[rev-vdW-DF2] CH3CH(CH2)NC(CH2)NCH(CH3)CH3(ads) → CH3CH(CH3)NC(CH2)NCH(CH2)CH2(ads) + H(ads) on NiSi(010) (Ni/Si termination, b < a < c) (remark: this method missed its lab check; the surface itself rearranges): energy barrier for the surface reaction from the adsorbed initial state = 1.05 eV
[r²SCAN+rVV10//rev-vdW-DF2] CHCHCCH* dissociation to C2H2* + CHC* on NiAl(100)-Al (remark: the same calculation in rev-vdW-DF2 missed its lab check): energy barrier for the surface reaction from the adsorbed initial state = 1.63 eV
[rev-vdW-DF2] AlH(CH3)2* → Al(CH3)2* + H* on Cl-precovered Al/Ir-terminated IrAl(110) (7.8 Cl/nm²), 1.02 nm² cell (remark: this method missed its lab check on clean surfaces' barriers; an adsorbed state may be short-lived; it may split as it lands; the saddle has no imaginary mode on a rigid slab; the layer rearranges into a higher form than its reference, and a lower one may exist; the saddle is mainly another motion than the bond's breaking): energy barrier for the surface reaction from the adsorbed initial state = 0.01 eV
[r²SCAN+rVV10//rev-vdW-DF2] the reaction RhCl(PF3)2* → RhCl(PF3)* + PF3* on Rh(211) precovered with 7.9 CH3 per nm², 1.78 nm² cell (remark: the same calculation in rev-vdW-DF2 missed its lab check on clean surfaces' barriers; the layer rearranges into a higher form than its reference, and a lower one may exist; a pose with a barely broken bond is lower; an adsorbed state may be short-lived; the search may have missed a lower arrangement of the layer; only an estimate, as no saddle converged; the slab's lower magnetic state isn't used): energy barrier for the surface reaction from the adsorbed initial state = 0.12 eV
[optB88-vdW//rev-vdW-DF2] reaction Ru(EtCp)2* → Ru(cyclo[C(CH2CH3)CCHCHCH])(EtCp)* + H* on Ru(10-15) precovered with 11.8 H per nm², 1.69 nm² cell (remark: the same calculation in rev-vdW-DF2 missed its lab check on clean surfaces' barriers; an adsorbate's ring lies on the surface, and has nearly left its metal; an adsorbed state may be short-lived): energy barrier for the surface reaction from the adsorbed initial state = 1.08 eV
[optB88-vdW//rev-vdW-DF2] the reaction Mo(PF3)6* → Mo(PF3)5* + PF3* on Si-terminated tetragonal MoSi2(112) precovered with 2.4 H per nm², 1.65 nm² cell (remark: the same calculation in rev-vdW-DF2 missed its lab check on clean surfaces' barriers): energy barrier for the surface reaction from the adsorbed initial state = 1.20 eV, Ea,app (from the gas-phase reactant) = 0.42 eV, ΔETS relative to the clean surface (gas-phase reference for both) = -0.09 eV
[rev-vdW-DF2] CH3CH(CH2)OH(a) → CH3C(CH2)OH(a) + H(a) on the W(110) facet (remark: this method missed its lab check): energy barrier for the surface reaction from the adsorbed initial state = 0.25 eV
[RPBE//rev-vdW-DF2] the reaction Ir(EtCp)(CO)2* → Ir(EtCp)(CO)* + CO* on Ir(111) (remark: an adsorbate's ring lies on the surface, and has nearly left its metal; the top lies below the separated reactants or products): energy barrier for the surface reaction from the adsorbed initial state = -0.22 eV
[r²SCAN+rVV10//rev-vdW-DF2] reaction HfCpCl3* → Hf(cyclo[CCHCHCHCH])Cl3* + H* on Hf/N-terminated HfN(100) (remark: the same calculation in rev-vdW-DF2 missed its lab check): energy barrier for the surface reaction from the adsorbed initial state = 0.97 eV, Ea,app (from the gas-phase reactant) = -3.09 eV
[r²SCAN+rVV10//rev-vdW-DF2] dissociation of adsorbed CH3C(CH2)N into adsorbed CH3CN and CH2 on Si-terminated CoSi2(111) with 2.7 preadsorbed Co atoms per nm², 1.12 nm² cell (remark: the same calculation in rev-vdW-DF2 missed its lab check on clean surfaces' barriers; may include the slab's own magnetism): energy barrier for the surface reaction from the adsorbed initial state = 1.61 eV, reverse activation energy relative to the separately adsorbed products = 0.90 eV, ΔETS relative to the clean surface (gas-phase reference for both) = 0.47 eV
[r²SCAN+rVV10//rev-vdW-DF2] the reaction CH3OH* → CH2OH* + H* on Mo(110) precovered with 1.7 C6H6 per nm², 1.75 nm² cell (remark: the same calculation in rev-vdW-DF2 missed its lab check on clean surfaces' barriers): energy barrier for the surface reaction from the adsorbed initial state = 0.67 eV, reverse activation energy relative to the separately adsorbed products = 1.37 eV
[rev-vdW-DF2] reaction Ru(acac)2* → Ru(CH3C(O)CHC(CH2)O)(acac)* + H* on Al/Ru-terminated RuAl(110), acac: acetylacetonate (remark: this method missed its lab check): energy barrier for the surface reaction from the adsorbed initial state = 0.56 eV